Simulation summary

Within PBE, CsCl-type AlFe(110) (film thickness 6.0 Å) (remark: doubtful: it includes the strain energy of another functional's geometry) is found to have a surface energy γ of 2.05 J/m^2.

Within PBEsol, CaBe2Ge2-type As2LaNi2(100) (film thickness 4.2 Å) is found to have a surface energy γ of 1.06 J/m^2.

Within RPBE, the (10-10) surface of Ca2PbF6 in P-3m1 (7.0 Å film) (remark: doubtful: it includes the strain energy of another functional's geometry) is found to have a surface energy γ of 0.56 J/m^2.

L10 FeNi(101) in P4/mmm (film thickness 4.1 Å) was studied in SevenNet-0 (machine-learned potential), where its surface energy γ equals 1.74 J/m^2.

Within r2SCAN, Bi2GaIn(11-20) in R-3m (film thickness 8.5 Å) (remark: doubtful: it includes the strain energy of another functional's geometry) is found to have a surface energy γ of 0.42 J/m^2.

Within PET-MAD-S 1.6 (machine-learned potential), GeSi3TiZr(100) in C2 (film thickness 8.7 Å) is found to have a surface energy γ of 1.47 J/m^2.

chalcopyrite CuSe2Tl(110) (film thickness 8.3 Å) was studied in MACE-MPA-0 (machine-learned potential), where its surface energy γ equals 0.29 J/m^2.

Within MS2, the (100) surface of alpha-cristobalite SiO2 in P41212 (7.4 Å film) (remark: doubtful: it includes the strain energy of another functional's geometry) is found to have a surface energy γ of 0.67 J/m^2. In the lab, SiO2 (amorphous) shows a mean surface energy of 0.27 J/m² (surface enthalpy).

Within PBE, GaLiSe2(11-20) in R3m (film thickness 12.2 Å) is found to have a surface energy γ of 0.19 J/m^2.

Ni2Pd(010) in Immm (film thickness 8.8 Å) was studied in MEAM (force field), where its surface energy γ equals 1.82 J/m^2.

Within r2SCAN, NiAs-type IrSn(10-10) (film thickness 10.4 Å) (remark: doubtful: it includes the strain energy of another functional's geometry) is found to have a surface energy γ of 1.34 J/m^2.

CSi3(11-20) in P3m1 (film thickness 8.5 Å) was studied in LDA (remark: doubtful: it includes the strain energy of another functional's geometry), where its surface energy γ equals 1.01 J/m^2.

AsFeS(010) in P21/c (film thickness 8.4 Å) was studied in r²SCAN+rVV10 (remark: doubtful: it includes the strain energy of another functional's geometry), where its surface energy γ equals 1.58 J/m^2.

Within PBEsol+D3(BJ), AlAs2Ga2Sb(010) in Imm2 (film thickness 10.3 Å) (remark: doubtful: it includes the strain energy of another functional's geometry) is found to have a surface energy γ of 0.91 J/m^2.

Within PBE, AlGa2Sb3(11-20) in P3m1 (film thickness 8.8 Å) is found to have a surface energy γ of 0.47 J/m^2.

Within PBE, L10 NiZn(110) (film thickness 9.6 Å) is found to have a surface energy γ of 1.60 J/m^2.

Within PET-OMat-S (machine-learned potential), GeRh(001) in Pnma (film thickness 9.7 Å) is found to have a surface energy γ of 1.38 J/m^2.

The (100) surface of Ta2CN in Imm2 (7.4 Å film) was studied in PW91 (remark: doubtful: it includes the strain energy of another functional's geometry), where its surface energy γ equals 2.99 J/m^2.

Within AM05, CoMo(101) in P4/mmm (film thickness 17.0 Å) (remark: doubtful: it includes the strain energy of another functional's geometry) is found to have a surface energy γ of 3.03 J/m^2.

CoCu2(100) in I4/mmm (film thickness 6.1 Å) was studied in r2SCAN (remark: doubtful: it includes the strain energy of another functional's geometry), where its surface energy γ equals 2.04 J/m^2.

Within PBE, BiSb(11-20) in R3m (film thickness 11.1 Å) (remark: doubtful: it includes the strain energy of another functional's geometry) is found to have a surface energy γ of 0.36 J/m^2.

zinc blende GaN(110) (film thickness 11.1 Å) was studied in PET-OMat-S (machine-learned potential), where its surface energy γ equals 1.74 J/m^2.

Within r2SCAN, Ag2CuSn(100) in Pmn21 (film thickness 6.9 Å) (remark: doubtful: it includes the strain energy of another functional's geometry) is found to have a surface energy γ of 0.73 J/m^2.

Within PBE, 2H-CaGe2(11-20) (film thickness 8.0 Å) (remark: doubtful: it includes the strain energy of another functional's geometry) is found to have a surface energy γ of 0.79 J/m^2.

Within revPBE, FeGa3(001) in P42/mnm (film thickness 16.5 Å) (remark: doubtful: it includes the strain energy of another functional's geometry) is found to have a surface energy γ of 1.62 J/m^2.

The (010) surface of Ta2O5 in Cmmm (19.5 Å film) was studied in PET-MAD-S 1.6 (machine-learned potential), where its surface energy γ equals 0.77 J/m^2.

Co2NiSi6(100) in Immm (film thickness 7.6 Å) was studied in PBEsol (remark: doubtful: it includes the strain energy of another functional's geometry), where its surface energy γ equals 1.98 J/m^2.

Within PBEsol, the (010) surface of CdZn3O4 in Cm (8.3 Å film) is found to have a surface energy γ of 0.89 J/m^2.

The (010) surface of Li2PdO2 in Immm (7.6 Å film) was studied in PBE, where its surface energy γ equals 0.61 J/m^2.

Within r2SCAN, GeSnV(010) in Fdd2 (film thickness 6.7 Å) (remark: doubtful: it includes the strain energy of another functional's geometry) is found to have a surface energy γ of 0.92 J/m^2.

CoPW(001) in Pnma (film thickness 13.4 Å) was studied in vdW-DF, where its surface energy γ equals 2.22 J/m^2.

wurtzite SZn(10-10) in P63mc (film thickness 6.7 Å) was studied in Stillinger-Weber (force field), where its surface energy γ equals 1.03 J/m^2.